Computed values

compound  symmetry  method  remark  energy relative to the CsCl type structure [meV/atom]
gallium bismide (GaBi)  #194  PBE  doubtful: it includes the strain energy of another functional's geometry  11.56
CuZr  #8  LDA  doubtful: it includes the strain energy of another functional's geometry  -38.30